First-principles data

RuCpEt(CO)2 adsorbed on amorphous SiO2 with 4.1 Si-CH3 per nm², coverage 0.69 per nm², intact | r2SCAN+rVV10 (remark: one small patch, and a learned potential made the glass) | substrate deformation energy E_def,sub 0.05 eV | E_def(adsorbate) 0.03 eV | interaction energy (E_int) of the distorted fragments, adsorbate and surface -0.69 eV | nonlocal correlation contribution to the adsorption energy (dispersion) -0.52 eV
acetic acid adsorbed on Si(111), with one H on each top Si atom, coverage 0.87 per nm², intact | r2SCAN+rVV10 (remark: at best metastable, as a reacted form is lower in r2SCAN+rVV10) | substrate deformation energy E_def,sub 0.01 eV | E_def(adsorbate) 0.00 eV | interaction energy (E_int) of the distorted fragments, adsorbate and surface -0.24 eV | nonlocal correlation contribution to the adsorption energy (dispersion) -0.15 eV